Simulation summary

Task: estimate the r²SCAN result for the 24 In atoms in reduced-density amorphous InGaZnO₄ (ρ = 5.53 g cm⁻³) (defect-free, quenched sample 2) (remark: such values missed their lab check, which had only other elements; a learned potential made the glass).
Answer: mean size of the quadrupole coupling C_Q of ¹¹⁵In (over all) 200 MHz, mean size of the quadrupole coupling C_Q of ¹¹⁵In (over the 12 bonded to 5 O) 235 MHz and mean size of the quadrupole coupling C_Q of ¹¹⁵In (over the 12 bonded to 6 O) 164 MHz